DFT results

Compound, System, Functional, Remark, Initial-state O 1s core-level binding energy shift relative to the O average in the defect-free film [eV], Initial-state O 1s core-level binding energy shift relative to the same atom in the defect-free structure [eV]
low-density non-crystalline InGaZnO4 (mass density 4.75 g/cm³), "O atom (bonded to 3 In and 1 Zn; 3.35 Å from the defect) at an O vacancy (charge +2; the missing O was bonded to 2 In and 1 Zn; nearest metals In at 2.2 Å, Zn at 2.3 Å, In at 2.4 Å, Ga at 3.2 Å and In at 3.5 Å)", r2SCAN, "not checked against measurements; a learned potential made the glass; includes a lasting rearrangement of the glass; without the cell's charged background, about 0.2 eV higher per unit of positive charge; with the core hole its sign may differ", 0.14, -0.65